First-principles data

Crystal  Symmetry  Functional  Bulk modulus [GPa]
hexagonal Hf2Zr3Ir3  No. 193  GGA-PBEsol  177
tetragonal SrLaSe2  No. 123  r²SCAN  59